{"compound": "CaNi(CO3)2", "space_group": "R-3", "method": "r²SCAN+U, with HSE06's ε∞", "wavenumber of the highest vibrational mode at the Brillouin zone center with TO–LO splitting [1/cm]": 1574}
{"compound": "Fe-langasite Sr3Fe3TaSi2O14", "method": "r²SCAN+U, with HSE06's ε∞", "wavenumber of the highest vibrational mode at the Brillouin zone center with TO–LO splitting [1/cm]": 1016}
{"compound": "CuHgMn2O6", "space_group": "C2/m", "method": "r²SCAN+U, with HSE06's ε∞", "wavenumber of the highest vibrational mode at the Brillouin zone center with TO–LO splitting [1/cm]": 687, "birefringence Δn at zero frequency": 0.87}
{"compound": "Ca2ScRuO6", "space_group": "P21/c", "method": "r²SCAN, with HSE06's ε∞", "wavenumber of the highest vibrational mode at the Brillouin zone center with TO–LO splitting [1/cm]": 770}
{"compound": "Ti2V4O9", "space_group": "P-3c1", "method": "r²SCAN+U, with HSE06's ε∞", "wavenumber of the highest vibrational mode at the Brillouin zone center with TO–LO splitting [1/cm]": 726, "largest principal refractive index": 3.73}
{"compound": "Fe5(PO4)4", "space_group": "P-1", "method": "r²SCAN+U, with PBEsol+U's ε∞", "wavenumber of the highest vibrational mode at the Brillouin zone center with TO–LO splitting [1/cm]": 1224, "1/ε∞ − 1/ε_0": 0.152}
{"compound": "YMoO3", "space_group": "Pnma", "method": "r²SCAN, with HSE06's ε∞", "wavenumber of the highest vibrational mode at the Brillouin zone center with TO–LO splitting [1/cm]": 692, "birefringence Δn at zero frequency": 0.563}
{"compound": "TlGdMo2O8", "space_group": "Pbcn", "method": "r²SCAN+U, with HSE06's ε∞", "wavenumber of the highest vibrational mode at the Brillouin zone center with TO–LO splitting [1/cm]": 949, "largest principal refractive index": 1.93}
{"compound": "Zn2Fe3CrO8", "space_group": "R-3m", "method": "r²SCAN+U, with HSE06's ε∞", "wavenumber of the highest vibrational mode at the Brillouin zone center with TO–LO splitting [1/cm]": 670, "birefringence Δn at zero frequency": 0.312}
{"compound": "wolframite-type manganese molybdate", "method": "r²SCAN+U, with HSE06's ε∞", "wavenumber of the highest vibrational mode at the Brillouin zone center with TO–LO splitting [1/cm]": 875, "birefringence Δn at zero frequency": 1.10}
{"compound": "La3SmCr4O12", "space_group": "Pm", "method": "r²SCAN+U, with HSE06's ε∞", "wavenumber of the highest vibrational mode at the Brillouin zone center with TO–LO splitting [1/cm]": 727}